We ran TPSS on Zr3PtPdNiAl3 (P-62c) (remark: doubtful: it includes the strain energy of another functional's geometry) and found that its energy relative to the P-6 order is -1.689 meV/atom. When CaBi₂O₆ (No. 162) (+1% (101̄0) biaxial strain, out-of-plane dimension fixed) is calculated with MN15, the theoretical smallest direct gap is 4.614 eV. When YRuIr (Imma) (-3.6% biaxial strain in the (001) plane) is calculated with PET-MAD-S 1.6 (machine-learned potential), the volume is 17.3 Å³/atom. When YNiGeSi (No. 63) is calculated with GGA-PBEsol, the formation energy is -0.89 eV/atom. When Y₄HfAu₅ (No. 123) is calculated with GGA-PBEsol (remark: doubtful), the density of states within about 0.2 eV of the Fermi level is 0.798 states/eV per atom. When MgTaRuPt (F-43m) is calculated with HSE, the formation energy is -0.61 eV/atom. We ran TM on CeMnCuGe2 (I-4m2) and found that its volume is 17.2 Å³/atom. When BeCdHgTe3 (Cm) is calculated with GGA-PBEsol, the formation energy is -0.26 eV/atom. We ran HSE on Ba₂CoAuN₂ (No. 47) and found that its volume is 20.6 Å³/atom. We ran HSE06+D3 on C₆Br₄O₆Ru₂ (No. 12) (at a pressure of 2 GPa) and found that its longest distance from Br to its first shell of neighbours is 2.556 Å and its change in volume is -12.08 %. When BaHfSb₂O₈ (No. 12) (+1.5% (001) biaxial strain, out-of-plane dimension fixed) is calculated with GGA-PBEsol (remark: doubtful), the hole mass (harmonic mean over directions) is 3.519 m_e. When Pb₄CdS₄Te (No. 87) is calculated with GGA-PBEsol, the volume is 26.1 Å³/atom.